Calculated properties

Crystal	System	Functional	Remark	¹¹⁵In NMR quadrupolar coupling parameter C_Q [MHz]
non-crystalline InGaZnO4	In atom (bonded to 5 O; 3.24 Å from the defect) at interstitial H (charge -1; as a hydroxyl; nearest metals Zn at 2.4 Å, In at 2.6 Å, In at 2.6 Å, Zn at 2.8 Å and In at 3.2 Å)	LAK on r2SCAN geometries	such values missed their lab check, which had only other elements; a learned potential made the glass; it may ionize in a larger cell; metals trap two of the electrons, and in HSE06 such forms are almost never as stable as charge +1; includes a lasting rearrangement of the glass	89